Computed values

| Crystal | Case | Functional | Remark | Dissociation energy at 0 K [eV] |
|---|---|---|---|---|
| the gas-phase dissociation Mo(NCMe)⁺ (rearranged) → Mo + MeCN⁺ | NCMe: acetonitrile | ωB97M-V//ωB97X-D3(BJ) | not checked against measurements | 7.04 |
| the gas-phase dissociation P(O)H2⁺ → P(O)H + H⁺ | - | ωB97M-V//ωB97X-D3(BJ) | not checked against measurements | 6.55 |
| PdI + I⁺ dissociation channel of the isolated, rearranged PdI<sub>2</sub>⁺ ion | - | ωB97M-V//ωB97X-D3(BJ) | not checked against measurements; includes a large, rough spin-orbit shift | 3.22 |
| breakup of the free negative ion B(CF<sub>3</sub>)⁻ into separated B and CF<sub>3</sub>⁻ fragments | - | ωB97M-V//ωB97X-D3(BJ) | not checked against measurements | 2.63 |
| gas-phase fragmentation pathway [LuBr]⁻ → [Br]⁻ + Lu | - | ωB97M-V//ωB97X-D3(BJ) | not checked against measurements; includes a large, rough spin-orbit shift; an atom's spin-orbit lowering may be too small; more diffuse functions might bind the anion more | 1.86 |
| gas-phase dissociation TiCpMe3⁺ (rearranged) → TiMe3⁺ + Cp | - | ωB97M-V//ωB97X-D3(BJ) | not checked against measurements | 4.37 |
| gas-phase dissociation ZrCl4(OMe2)⁻ → ZrCl3(OMe2) + Cl⁻ | - | ωB97M-V//ωB97X-D3(BJ) | not checked against measurements | 2.48 |
| gas-phase reaction SnH<sub>2</sub>(CF<sub>3</sub>)⁻ → SnH(CF<sub>3</sub>)⁻ + H | - | ωB97M-V//ωB97X-D3(BJ) | not checked against measurements | 2.79 |
| gas-phase dissociation SnCl3(OEt)⁻ → SnCl3 + OEt⁻ | - | ωB97M-V//ωB97X-D3(BJ) | not checked against measurements | 3.69 |
| gas-phase bond cleavage in CH<sub>2</sub>FO⁻ yielding HCOF + H⁻ | parent molecule: fluoromethoxy radical | ωB97M-V//ωB97X-D3(BJ) | not checked against measurements | 2.13 |
| gas-phase dissociation Si(NH2)(NMe2)⁺ → Si(NH2)⁺ + NMe2 | - | ωB97M-V//ωB97X-D3(BJ) | not checked against measurements | 2.44 |
| the gas-phase dissociation GeH3(vinyl)⁺ → GeH3 + C2H3⁺ | - | ωB97M-V//ωB97X-D3(BJ) | not checked against measurements | 2.53 |
| reaction RuOCl⁺(g) → RuO⁺(g) + Cl(g) | - | ωB97M-V//ωB97X-D3(BJ) | not checked against measurements; a ground state's spin is unsure | 2.96 |
| the gas-phase dissociation SnHI⁺ → SnH + I⁺ | - | ωB97M-V//ωB97X-D3(BJ) | not checked against measurements | 4.21 |
| gas-phase dissociation AlMe2(SiCl3)⁺ (rearranged) → AlMe(SiCl3) + CH3⁺ | - | ωB97M-V//ωB97X-D3(BJ) | not checked against measurements | 4.95 |
| the gas-phase dissociation SiMe(SH)⁻ → SiMe⁻ + SH | - | ωB97M-V//ωB97X-D3(BJ) | not checked against measurements | 3.60 |
| gas-phase dissociation GaMe2(NEtMe)⁺ → GaMe(NEtMe) + CH3⁺ | - | ωB97M-V//ωB97X-D3(BJ) | not checked against measurements | 5.71 |
| gas-phase dissociation C2F4⁻ → CF2⁻ + CF2 | parent molecule: tetrafluoroethylene | ωB97M-V//ωB97X-D3(BJ) | not checked against measurements; the ion is at best metastable | 2.62 |
| gas-phase dissociation FeF2(CO)4⁻ (rearranged) → FeF(CO)4 + F⁻ | - | ωB97M-V//ωB97X-D3(BJ) | not checked against measurements; the double hybrid and the other functionals disagree; far from the other functionals | 2.13 |
| gas-phase dissociation SiH2(NMe2)2⁺ → SiH2(NMe2) + NMe2⁺ | - | ωB97M-V//ωB97X-D3(BJ) | not checked against measurements; a ground state's spin is unsure; the ion is taken intact, though it has a lower isomer | 5.12 |
| the gas-phase dissociation CoH(CO)2⁺ → Co(CO)2⁺ + H | - | ωB97M-V//ωB97X-D3(BJ) | not checked against measurements | 1.47 |
| gas-phase dissociation SnMe2(vinyl)⁺ → SnMe(vinyl) + CH3⁺ | - | ωB97M-V//ωB97X-D3(BJ) | not checked against measurements | 5.08 |
| gas-phase dissociation CF3O⁺ (much stretched) → CF3⁺ + O | parent molecule: trifluoromethoxy radical | ωB97M-V//ωB97X-D3(BJ) | not checked against measurements; DFT may falsely share the charge between the ion's pieces | 0.43 |
| gas-phase dissociation GeMe3(NEtMe)⁺ → GeMe2(NEtMe) + CH3⁺ | - | ωB97M-V//ωB97X-D3(BJ) | not checked against measurements | 5.89 |